Simulation summary

Al₃InS₄F₄ (space group P3m1)
functional: r2SCAN+D3(BJ)
volume: 19.6 Å³ per atom

GdNdO2 (space group R-3m)
functional: rMS-RPBEl
calculated band gap: 0.00 eV